Computed values

At the r2SCAN+rVV10 level, the band of the symmetric Ge-B stretch of BH2 bonded to two Ge (one mode per cell) at the reacting site after the step B2H6(g) → BH3* + BH3(g) (at the two atoms of one dimer (bare Ge and bare Ge)) on otherwise H-covered Si(001)-2×1, with its top layer of Ge (cell covering 2.4 square nanometres) (remark: the product may have lower forms) shows a harmonic frequency of 471 cm⁻¹ and a harmonic frequency with H replaced by D of 444 cm⁻¹.